Calculations on the germanium–vacancy complex (Ge(Al)–V(Al)) in corundum (Al2O3) (charge -1, spin 1/2, about C1 symmetry) with hybrid DFT (HSE06) yield a net spin on all the Al atoms of -0.02 electrons, a net spin on all the Ge atoms of 0.00 electrons and a net spin on all the O atoms of 1.02 electrons. Calculations on the gas-phase reaction Be(OiPr)2 → BeH(OiPr) + Me2CO with CCSD(T)//PBE0-D3(BJ) (remark: not checked against measurements) yield a reaction enthalpy at 298 K of 189.9 kJ/mol. With DFT (r2SCAN), we obtain for the 12 non-hydroxyl O atoms (those within 4 Å of the defect) at interstitial H (charge +1; as a hydroxyl; nearest metals Zn at 2.4 Å, Zn at 2.4 Å, Zn at 2.6 Å, Zn at 2.7 Å and Zn at 2.7 Å) in amorphous indium zinc oxide with an atomic In:Zn ratio of 1:5 (remark: not checked against measurements; a learned potential made the glass; without the cell's charged background, about 0.2 eV higher per unit of positive charge) a mean initial-state O 1s binding-energy shift (relative to the same atoms without the defect) of 0.15 eV. Calculations on the gas-phase electron-impact dissociative ionization e + SiClBr2I → SiClBr2⁺ + I + 2e with B2GP-PLYP-D3(BJ)//ωB97X-D3(BJ) (remark: not checked against measurements) yield a thermochemical threshold energy at 0 K of 10.64 eV. Calculations on hydrolytic Si–N scission by the acid H3O⁺(aq) in a Si(NHSiH3)2(NH2)-NHSiH3 cluster representing silicon nitride (3 further explicit waters, etchant at 1 mol/L, associative path) with r²SCAN-D4/SMD//B3LYP-D4 (remark: this method missed its lab check) yield a Gibbs energy of the product complex relative to the separated reactants (25 °C) of -63.0 kJ/mol. With hybrid DFT (HSE06), we obtain for silicon in an interstitial position (Si(i)) in WO3 (space group P21/c, monoclinic) (remark: a further charge may be stable; a lower state may be missing; this method missed its lab check) a highest stable charge of 4 e and a lowest stable charge of 0.00 e. With hybrid DFT (HSE06), we obtain for nitrogen in an interstitial position (N(i)) in bixbyite In2O3 (space group Ia-3, cubic) (remark: a lower state may be missing; a further charge may be stable; this method missed its lab check) a highest stable charge of 3 e and a lowest stable charge of 0.00 e. With transition-state theory on HSE06-D3(BJ)//r²SCAN+rVV10, we obtain for the etch step (*Ge)(*GeH)(*Si)Si(OH) + HCl(g) → (*Ge)(*GeH)SiCl(OH) + *SiH (HCl breaking the Si-Si back bond) on Si0.5Ge0.5(100) fully covered by OH–Si–Ge–H dimers, with the adsorbates on alternating sides of the row (at the Si that starts bonded to O at 1.66, Si at 2.36, Ge at 2.40 and Ge at 2.47 Å, whose 2.36 Å bond breaks, 1.22 nm² cell) (remark: r2SCAN+rVV10 missed its lab check on barriers; a lower path may exist; one random arrangement of the alloy) a log10 of the rate of crossing the barrier in s⁻¹ (from the gas at 1 Torr, per free site, 25 °C) of -14.3, a log10 of the rate of crossing the barrier in s⁻¹ (from the gas at 1 Torr, per free site, 250 °C) of -7.2, a log10 of the rate of crossing the barrier in s⁻¹ (from the gas at 1 Torr, per free site, 600 °C) of -3.3, a log10 of the rate constant of crossing the barrier in s⁻¹ (from the adsorbed state, 25 °C) of -12.0, a log10 of the rate constant of crossing the barrier in s⁻¹ (from the adsorbed state, 250 °C) of -1.5 and a log10 of the rate constant of crossing the barrier in s⁻¹ (from the adsorbed state, 600 °C) of 4.1. Calculations on the reaction Si-O + H2O → Si-OH + H-O of one molecule with one Si-O bond in amorphous phase of La2Si2O7 (at the bond with the lowest transition state found) with rev-vdW-DF2 on r²SCAN+rVV10 geometries (remark: barely checked against measurements; a learned potential made the glass; probably about 0.2 eV too low, to judge by coupled cluster on molecules; the search is unsure in glasses with a metal; the attacked bond doesn't fully break; includes the molecule's move from another atom, where it may react more easily) yield an activation barrier (from the molecule's lowest state beside the bond) of 0.43 eV. Calculations on a Ga atom (bonded to 4 O; 3.12 Å from the defect) at an O vacancy holding one H (charge +1; as H on metal; the missing O was bonded to 3 Ga; nearest metals Ga at 1.7 Å, Ga at 2.0 Å, Ga at 2.0 Å, Ga at 2.9 Å and Ga at 3.1 Å) in Ga2O3 (amorphous) with DFT (r2SCAN) (remark: not checked against measurements; a learned potential made the glass; without the cell's charged background, about 0.2 eV higher per unit of positive charge; with the core hole its sign may differ) yield an initial-state Ga 1s binding-energy shift (relative to its element's mean in the defect-free film) of 0.49 eV and an initial-state Ga 1s binding-energy shift (relative to the same atom without the defect) of 0.04 eV. With r²SCAN+rVV10, we obtain for adsorbed SiH4 on the hydroxylated (-111) surface of monoclinic HfO2, with 2.3 terminal and 2.3 bridging OH groups per nm² (coverage 0.76 per nm², intact) a shortest bond from adsorbate H to surface Hf of 2.06 Å, a shortest bond from adsorbate Si to surface O of 1.71 Å and a largest change in Si-H bond length on adsorption of 0.247 Å. With ωB97M-V//ωB97X-D3(BJ), we obtain for the gas-phase dissociation ZnCl2(PH3)⁺ (in loosely held pieces) → ZnCl(PH3) + Cl⁺ (remark: not checked against measurements; DFT may falsely share the charge between the ion's pieces) a dissociation energy at 0 K of 7.97 eV.